compound  space group  case  method  remark  result
a-In–Ga–Zn–O with cation ratio In:Ga:Zn = 1:3:2  -  Ga atom (bonded to 5 O at 1.82 to 2.01 Å), pristine, quenched model 3  r2SCAN  such values missed their lab check; a learned potential made the glass  ⁷¹Ga quadrupole coupling C_Q (eQV_zz/h) -16.8 MHz; EFG asymmetry parameter η 0.48
gas-phase ion-pair formation e⁻ + Zn(SMe)2 → Zn(SMe)⁺ + SMe⁻ + e⁻  -  -  CCSD(T)//ωB97X-D3(BJ)  not checked against measurements  thermochemical onset at 0 K 9.34 eV
Ruddlesden-Popper-type Sr3Hf2O7  -  (001)-oriented film under -2% biaxial strain, space group C2/c, axes of the ideal Ruddlesden-Popper cell with a ≤ b  PBEsol on r²SCAN+rVV10 geometries  this method missed its lab check  aa component of the electronic dielectric tensor 4.22; ε_∞ along b 4.22; high-frequency dielectric constant along c 4.28
Si(001)-2×1 with adsorbed H on all spectator sites  -  band of the bend of H bonded to two Si (the lower in wavenumber of 2 such; one mode per cell) at the reacting site after the step Cl* + H* → HCl(g) (with both atoms from the first of two neighbouring top atoms that aren't dimerised (SiH-Cl and SiH-H); each site atom also has an outer H), slab model with a cell area of 2.4 nm²  r²SCAN+rVV10  not checked against measurements; this method's intensities are noisy on Si and Ge, and weak ones by twofold or more; the product may have lower forms  per-cell infrared absorption intensity for light polarized normal to the surface 0.1 km/mol
the gas-phase reaction Al(CH3CH(CH3)O)(CH3)2 + Si(NH2)4 → Al(CH3)2(NH2) + Si(NH2)3(OCH(CH3)2)  -  second reactant: a molecular model of an amino group; surface modeled: silicon nitride  r²SCAN-D4//ωB97X-D3(BJ)  not checked against measurements  TS enthalpy at 298 K relative to separated reactants (singlet pathway, step 1 of 2) -60.1 kJ mol⁻¹
NaCl-type ZnO with 16.7% Na and 16.7% Al substitution on the cation sublattice  -  cell and ions relaxed to zero stress, single Zn32Na8Al8O48 SQS cell  LDA  the same calculation in HSE06 missed its lab check  calculated energy gap (counting any defect levels) 1.73 eV
SiH(OH) + OH⁺ product channel in the gas-phase dissociation of SiH(OH)2⁺  -  -  ωB97M-V//ωB97X-D3(BJ)  not checked against measurements  ΔE of dissociation at 0 K 10.06 eV
Ta(NMe2)5 adsorbed on bare α-Al2O3(0001)  -  coverage 0.73 per nm², reacted: split into TaC8H24N4 (on Al and O) and C2H6N (on Al), 1 Ta-N bond opened  rev-vdW-DF2//r²SCAN+rVV10  not checked against measurements; other products may be lower  energy change on reactive adsorption of the gas-phase molecule (negative if exothermic) -3.78 eV
reaction of Si(NH2)2(OH)-N(SiH3)2 (SiN cluster model) with liquid water to break the Si-N bond  -  neat H₂O, associative path, 3 added explicit H₂O  ωB97M-V/SMD//B3LYP-D4  this method missed its lab check; the change with temperature is unreliable; probably overstates the barrier, as another protonated group would leave first; ωB97M-V's Si-N barriers are far below those from measured etch rates  Gibbs free energy of activation ΔG‡ at 80 °C for the greatest climb from the reactants or any previously reached minimum (whether or not on the path) 76.5 kJ mol⁻¹; log10 of the Eyring rate constant per bond (s⁻¹) in pure water at 80 °C 1.5; Gibbs free energy of activation ΔG‡ at 160 °C for the greatest climb from the reactants or any previously reached minimum (whether or not on the path) 85.0 kJ mol⁻¹; log10 of the Eyring rate constant per bond (s⁻¹) in pure water at 160 °C 2.7
reaction cod* → cyclo[CH2CH2CHCHCH2CHCHCH]* + H* on Al-terminated θ-CuAl2(001)  -  cod: 1,5-cyclooctadiene  optB88-vdW//rev-vdW-DF2  the same calculation in rev-vdW-DF2 missed its lab check  activation energy from the adsorbed reactant 1.14 eV; E_a,app (from the gas-phase reactant) -0.23 eV
bare Mo(110) vs. amorphous Si3N4, NH2 and NH densities 4.3 and 4.3 nm⁻²  -  initial uptake of Mo(CO)6 after the inhibitor pyridine (100 Pa; a full layer wherever it stays), p_precursor = 10 Pa  transition-state theory on optB88-vdW//r²SCAN+rVV10 (no better than guessing on published processes)  r2SCAN+rVV10 missed its lab check on sticking probabilities; first steps on ideal surfaces, not a film's selectivity; one patch of a glass that a learned potential made; the slab has a lower form; this approach missed its lab check on selectivity; uptake on Mo(110) is rough  log10 of the relative uptake rate on Mo(110) versus Si3N4 at 150 °C -34.0; log10 of the relative uptake rate on Mo(110) versus Si3N4 at 250 °C -28.1; log10 of the relative uptake rate on Mo(110) versus Si3N4 at 350 °C -24.1
a-SiO2 surface, OH coverage 4.1 nm⁻²  -  reaction O-H* + O-Hf(OH)3* → (O)2Hf(OH)2* + H2O (condensation; following O-H* + HfCl4 → O-HfCl3* + HCl and then O-HfCl3* + H2O → O-HfCl2(OH)* + HCl and then O-HfCl2(OH)* + H2O → O-HfCl(OH)2* + HCl and then O-HfCl(OH)2* + H2O → O-Hf(OH)3* + HCl; the grafted Hf is bonded to one O and one OH of the surface), 1.45 nm² simulation cell  ωB97M-V//r²SCAN+rVV10  not checked against measurements; may be largely strain; one patch of a glass that a learned potential made  forward activation energy 0.52 eV; E_a,rev (from adsorbed products) 0.58 eV; energetic span of the reaction path, desorption included (largest rise from any state to a later one) 0.52 eV
monoclinic InGaZnO4  P2/m  vacancy–nitrogen complex (V_{In}–N_{O}), Ga and Zn ordered in rows, charge +4, C1 symmetry, local vibrational mode: the 2nd highest of 5  r2SCAN  the structure may be metastable in r2SCAN  fraction of the mode's kinetic energy localized on the defect's N atom 0.58; fraction of the mode's kinetic energy on one O atom 1.24 Å from the defect N atom 0.25; fraction of the mode's kinetic energy on one O atom 1.23 Å from the defect N atom 0.14
W on Ti sites of the (113) twin boundary in the C54 polymorph of TiSi2  -  1.4 nm⁻² solute, setting a < b < c  PBEsol  not checked against measurements; the solute's site lies off the boundary plane  segregation energy from the same sort of site in bulk TiSi2 (negative if bound) at the most stable site 0.06 eV
gas-phase ligand exchange between MoF5 and BH3 to form MoHF4 and BH2F  -  -  PW6B95-D3(BJ)//ωB97X-D3(BJ)  not checked against measurements  transition-state enthalpy at 298 K (relative to the separated reactants, doublet path, step 2 of 2) -60.4 kJ/mol
SiH3(NMe2) adsorbed on fluorinated monoclinic HfO2(-111), with 18.3 F per nm²  -  coverage 0.76 per nm², intact  rev-vdW-DF2//r²SCAN+rVV10  not checked against measurements; the surface is metastable, as it has a lower form; a bond of the surface opens  adsorption energy E_ads (negative = exothermic) -0.61 eV
tetragonal Pt2Si  I4/mmm  silicon monovacancy (V_{Si})  RPBE + transition-state theory with r²SCAN vibrations  the same calculation in r2SCAN missed its lab check on diffusion in compounds; a lower path may exist  lg D of the migrating defect in the [001] direction (c axis), D in cm² s⁻¹, 300 °C -29.6
amorphous Si3N4 with 4.3 NH2 and 4.3 NH per 100 Å² of surface  -  reaction [C5H7O2]* + HfCl4 → Cl* + [C5H7O2]HfCl3 at a full inhibitor layer of acetylacetone (enol) (bound by Hacac + NH2* → C5H7O2* + NH3; 3.4 per nm²), less one molecule per cell,, 10 Pa gas pressure, 1.16 nm² cell  transition-state theory on r²SCAN+rVV10  not checked against measurements; an unconfirmed saddle; its edge-sharing tetrahedra may be unusually reactive; one patch of a glass that a learned potential made; the slab has a lower form; with estimated vibrations  log10 of the frequency factor for reaction of the adsorbed molecule in s⁻¹ at 250 °C 13.1; log10(k/s⁻¹) from the adsorbed state at 250 °C -7.6
bare Ni(111) slab  -  -  PBEsol on r²SCAN+rVV10 geometries  -  work function φ 5.32 eV
gaseous IrO2F  -  name: fluorodioxoiridium  ωB97X-D3(BJ)  -  energy of zero-point vibrations 0.205 eV
hexagonal Co  P63/mmc  decohesion at a (0001) layer of interstitial hydrogen atoms, H coverage of the plane 19.12 atoms nm⁻² or 1 per primitive 1×1 cell, no net cell charge, cleavage through a 1.98 Å interlayer gap  PBEsol  not checked against measurements  change in unrelaxed cleavage energy per H atom with respect to the pristine crystal -0.48 eV; peak tensile stress in unrelaxed cleavage 30.6 GPa; change in peak cohesive stress (σ_max − σ_max,pure)/σ_max,pure -15.8 %
gas-phase dissociative electron attachment e⁻ + Mg(iPr-amd)2 → Mg(iPr-amd) + iPr-amd⁻  -  iPr-amd: N,N'-diisopropylacetamidinato  PBE0-D3(BJ)//ωB97X-D3(BJ)  not checked against measurements  thermochemical onset at 0 K 2.64 eV
W substituting for one Si atom in the outermost atomic layer of Si-terminated PtSi(011)  -  lattice constants ordered b < a < c, tungsten displaced from the site upon relaxation  BEEF-vdW on rescaled rev-vdW-DF2 geometries  the same calculation in rev-vdW-DF2 missed its lab check on pure metals  substitution energy of W for Si relative to bulk W and bulk Si 3.11 eV; segregation energy relative to the equivalent site 5.1 Å below the surface (negative if this site is favored) -0.42 eV
O-vacancy defect near the interface between Al2O3 and GaN(0001)  -  depth 4.8 Å in a-Al2O3 from interface 1 with the Ga face (0001) of GaN, site with 3 Al neighbours  HSE06  one site in one model; shallow levels aren't counted; a lower structure may be missing  stable charge state at the VBM of GaN 2 e; stable charge q at the GaN conduction-band edge Fermi level position 0.00 e